Ti3VC3N (R3m, #160) by PBEsol => volume per atom 9 Å³ per atom
nickel palladium tin oxide NiPdSn2O8 (Imm2, #44) by HSE06 (remark: doubtful) => calculated E_gap 1.2 eV
Rb3PoF (Pm-3m, #221) by PET-MAD-S 1.6 (machine-learned potential) => volume per atom 35 Å³ per atom
H4MnO2Cl2 (C2/m, #12), +1.5% uniaxial strain along [001] by mBJ (remark: not the ground state; doubtful: the differences between the cells may be largely numerical noise or rounding) => CBM effective mass 2.77 m₀